First-principles data

Compound & Space group & Functional & Result \\
\hline
Ga6Mg2Ca & Immm & r²SCAN & Ga 4s electron count per atom (filled states) 1.2; barycentre of the filled part of the Ga 4s band referenced to the Fermi energy -6.74 eV; Ga 4p electron count per atom (filled states) 2.6; barycentre of the filled part of the Ga 4p band referenced to the Fermi energy -3.05 eV \\
C8H7IO3 & P-1 & r2SCAN+rVV10 & C 2p electron count per atom (filled states) 2.7; occupied C 2p band center relative to the valence band maximum -4.88 eV; H 1s electron count per atom (filled states) 0.6; occupied H 1s band center relative to the valence band maximum -6.02 eV; O 2p electron count per atom (filled states) 4.6; occupied O 2p band center relative to the valence band maximum -4.47 eV \\
K2ScNpS4 & P2/m & r2SCAN+rVV10 & K 3p electron count per atom (filled states) 6.0; occupied K 3p band center relative to the valence band maximum -14.99 eV; Sc 3d electron count per atom (filled states) 1.5; Np 6d electron count per atom (filled states) 2.0; Np 5f electron count per atom (filled states) 4.2; occupied Np 5f band center relative to the valence band maximum -0.99 eV \\
C36H26Cl2N2O8 & P-1 & r2SCAN+rVV10 & N 2p electron count per atom (filled states) 3.5; occupied N 2p band center relative to the valence band maximum -6.74 eV; Cl 3p electron count per atom (filled states) 5.1; occupied Cl 3p band center relative to the valence band maximum -3.42 eV \\
C2H8Cl3MnN & P21/c & r2SCAN+rVV10 & N 2p electron count per atom (filled states) 3.1; occupied N 2p band center relative to the valence band maximum -7.85 eV; H 1s electron count per atom (filled states) 0.5; occupied H 1s band center relative to the valence band maximum -5.64 eV; Mn 3d electron count per atom (filled states) 5.2; occupied Mn 3d band center relative to the valence band maximum -2.03 eV \\
Ti4AsN2 & Cmcm & r²SCAN & Ti 3d electron count per atom (filled states) 2.8; barycentre of the filled part of the Ti 3d band referenced to the Fermi energy -2.68 eV; As 4s electron count per atom (filled states) 1.5; barycentre of the filled part of the As 4s band referenced to the Fermi energy -12.55 eV; As 4p electron count per atom (filled states) 3.8; barycentre of the filled part of the As 4p band referenced to the Fermi energy -4.57 eV \\
In6PtBa2 & P-3m1 & r²SCAN & In 5p electron count per atom (filled states) 2.2; barycentre of the filled part of the In 5p band referenced to the Fermi energy -2.49 eV \\
Cs3B12Cl12I & R-3m & r²SCAN & Cs 5p electron count per atom (filled states) 6.0; occupied Cs 5p band center relative to the valence band maximum -7.83 eV; B 2p electron count per atom (filled states) 2.3; I 5p electron count per atom (filled states) 5.8; occupied I 5p band center relative to the valence band maximum -0.13 eV; Cl 3p electron count per atom (filled states) 5.3 \\
InZn6Ti5 & Immm & r²SCAN & Ti 3d electron count per atom (filled states) 3.2; barycentre of the filled part of the Ti 3d band referenced to the Fermi energy -1.52 eV; Zn 3d electron count per atom (filled states) 9.9; barycentre of the filled part of the Zn 3d band referenced to the Fermi energy -7.43 eV; In 5s electron count per atom (filled states) 1.4; barycentre of the filled part of the In 5s band referenced to the Fermi energy -6.51 eV \\
C5H6N3Br & P-1 & r2SCAN+rVV10 & Br 4p electron count per atom (filled states) 5.0; occupied Br 4p band center relative to the valence band maximum -2.95 eV \\
ScCoAc2O6 & C2/m & r2SCAN+U & Ac 5f electron count per atom (filled states) 0.4; occupied Ac 5f band center relative to the valence band maximum -2.17 eV; O 2p electron count per atom (filled states) 4.8; occupied O 2p band center relative to the valence band maximum -2.19 eV \\
PbIn2AgBa & I4mm & r²SCAN & In 5p electron count per atom (filled states) 2.1; barycentre of the filled part of the In 5p band referenced to the Fermi energy -2.81 eV; Pb 6s electron count per atom (filled states) 1.6; barycentre of the filled part of the Pb 6s band referenced to the Fermi energy -8.71 eV; Pb 6p electron count per atom (filled states) 3.1; barycentre of the filled part of the Pb 6p band referenced to the Fermi energy -2.32 eV \\
MgMnSe2O8 & I-4m2 & r2SCAN+U & Mn 3d electron count per atom (filled states) 5.1; occupied Mn 3d band center relative to the valence band maximum -1.43 eV; Se 4p electron count per atom (filled states) 1.4; occupied Se 4p band center relative to the valence band maximum -6.24 eV; O 2p electron count per atom (filled states) 5.0; occupied O 2p band center relative to the valence band maximum -3.09 eV \\
Cd2SrCs2Te4 & C2/m & r2SCAN+rVV10 & Te 5p electron count per atom (filled states) 5.2; occupied Te 5p band center relative to the valence band maximum -1.45 eV \\
AlPt3KO8 & Cm & r²SCAN & K 3p electron count per atom (filled states) 6.0; occupied K 3p band center relative to the valence band maximum -13.01 eV; Pt 5d electron count per atom (filled states) 7.6; occupied Pt 5d band center relative to the valence band maximum -4.03 eV; Al 3p electron count per atom (filled states) 0.6; occupied Al 3p band center relative to the valence band maximum -4.55 eV \\
GaPtLaSi & Cmcm & r²SCAN & La 5d electron count per atom (filled states) 2.1; barycentre of the filled part of the La 5d band referenced to the Fermi energy -2.44 eV; La 4f electron count per atom (filled states) 0.2; barycentre of the filled part of the La 4f band referenced to the Fermi energy -1.92 eV; Pt 5d electron count per atom (filled states) 8.9; barycentre of the filled part of the Pt 5d band referenced to the Fermi energy -4.32 eV \\
AgI2Br & P21/c & r2SCAN+rVV10 & Ag 4d electron count per atom (filled states) 9.9; occupied Ag 4d band center relative to the valence band maximum -2.64 eV; I 5p electron count per atom (filled states) 5.0; occupied I 5p band center relative to the valence band maximum -2.32 eV; Br 4p electron count per atom (filled states) 5.4; occupied Br 4p band center relative to the valence band maximum -2.24 eV \\
Ho2Fe17C3 & R-3m & r²SCAN & Ho 5d electron count per atom (filled states) 2.3; barycentre of the filled part of the Ho 5d band referenced to the Fermi energy -2.84 eV; Fe 3d electron count per atom (filled states) 6.7; barycentre of the filled part of the Fe 3d band referenced to the Fermi energy -2.64 eV; C 2p electron count per atom (filled states) 3.5; barycentre of the filled part of the C 2p band referenced to the Fermi energy -4.55 eV \\
La2Pt4AlSn3 & P-4m2 & r²SCAN & Al 3p electron count per atom (filled states) 2.1; barycentre of the filled part of the Al 3p band referenced to the Fermi energy -3.12 eV; Sn 5s electron count per atom (filled states) 1.3; barycentre of the filled part of the Sn 5s band referenced to the Fermi energy -8.06 eV; Sn 5p electron count per atom (filled states) 2.7; barycentre of the filled part of the Sn 5p band referenced to the Fermi energy -3.41 eV \\
TiBiAsO5 & P-1 & r2SCAN+rVV10 & As 4s electron count per atom (filled states) 1.3; occupied As 4s band center relative to the valence band maximum -6.99 eV; As 4p electron count per atom (filled states) 1.7; occupied As 4p band center relative to the valence band maximum -4.20 eV; O 2p electron count per atom (filled states) 4.9; occupied O 2p band center relative to the valence band maximum -3.18 eV \\
Cs2Rb3Br3F2 & I4/mmm & r2SCAN+rVV10 & Cs 5p electron count per atom (filled states) 5.9; occupied Cs 5p band center relative to the valence band maximum -5.91 eV; Rb 4p electron count per atom (filled states) 6.0; occupied Rb 4p band center relative to the valence band maximum -8.85 eV; Br 4p electron count per atom (filled states) 5.8; occupied Br 4p band center relative to the valence band maximum -0.30 eV \\
K2PbP4O12 & I-4 & r²SCAN & P 3p electron count per atom (filled states) 1.2; occupied P 3p band center relative to the valence band maximum -5.98 eV; O 2p electron count per atom (filled states) 5.0; occupied O 2p band center relative to the valence band maximum -3.19 eV \\
C10H15NO2S & P21 & r2SCAN+rVV10 & C 2p electron count per atom (filled states) 2.9; occupied C 2p band center relative to the valence band maximum -4.73 eV; H 1s electron count per atom (filled states) 0.6; occupied H 1s band center relative to the valence band maximum -5.18 eV; O 2p electron count per atom (filled states) 4.7; occupied O 2p band center relative to the valence band maximum -4.09 eV \\
Si & C2/m & r²SCAN & Si 3p electron count per atom (filled states) 2.8; occupied Si 3p band center relative to the valence band maximum -3.85 eV \\
ScPSe2S2 & P-1 & r2SCAN+rVV10 & Sc 3d electron count per atom (filled states) 1.6; occupied Sc 3d band center relative to the valence band maximum -2.26 eV; P 3p electron count per atom (filled states) 2.9; Se 4p electron count per atom (filled states) 4.5; occupied Se 4p band center relative to the valence band maximum -2.30 eV; S 3p electron count per atom (filled states) 4.6 \\
NaTlUF6 & P-31c & r2SCAN+U & Tl 6s electron count per atom (filled states) 1.9; occupied Tl 6s band center relative to the valence band maximum -3.87 eV; Tl 6p electron count per atom (filled states) 0.3; occupied Tl 6p band center relative to the valence band maximum -5.31 eV; U 6d electron count per atom (filled states) 1.2; occupied U 6d band center relative to the valence band maximum -5.73 eV \\
Cu3Nb & Pmmn & r²SCAN & Nb 4d electron count per atom (filled states) 4.7; barycentre of the filled part of the Nb 4d band referenced to the Fermi energy -2.68 eV; Cu 3d electron count per atom (filled states) 9.6; barycentre of the filled part of the Cu 3d band referenced to the Fermi energy -3.51 eV \\
EuSr3N2I2 & P3m1 & r2SCAN+rVV10 & I 5p electron count per atom (filled states) 5.6; occupied I 5p band center relative to the valence band maximum -5.05 eV \\
CaNi2Si2 & P4/nmm & r²SCAN & Ni 3d electron count per atom (filled states) 8.9; barycentre of the filled part of the Ni 3d band referenced to the Fermi energy -2.34 eV; Si 3p electron count per atom (filled states) 3.2; barycentre of the filled part of the Si 3p band referenced to the Fermi energy -3.43 eV \\
GaAg3Y4 & R-3m & r²SCAN & Y 4d electron count per atom (filled states) 2.1; barycentre of the filled part of the Y 4d band referenced to the Fermi energy -2.01 eV; Ag 4d electron count per atom (filled states) 9.7; barycentre of the filled part of the Ag 4d band referenced to the Fermi energy -5.25 eV; Ga 4s electron count per atom (filled states) 1.2; barycentre of the filled part of the Ga 4s band referenced to the Fermi energy -6.34 eV \\
Ga4Pt3IrLa2 & P-4m2 & r²SCAN & La 5d electron count per atom (filled states) 2.0; barycentre of the filled part of the La 5d band referenced to the Fermi energy -2.87 eV; La 4f electron count per atom (filled states) 0.2; barycentre of the filled part of the La 4f band referenced to the Fermi energy -2.04 eV; Ir 5d electron count per atom (filled states) 8.0; barycentre of the filled part of the Ir 5d band referenced to the Fermi energy -2.70 eV \\
PbTl2O4 & Fd-3m & r²SCAN & Tl 6s electron count per atom (filled states) 0.8; occupied Tl 6s band center relative to the valence band maximum -5.95 eV; Tl 6p electron count per atom (filled states) 0.8; occupied Tl 6p band center relative to the valence band maximum -3.59 eV; Pb 6s electron count per atom (filled states) 1.8; occupied Pb 6s band center relative to the valence band maximum -6.19 eV \\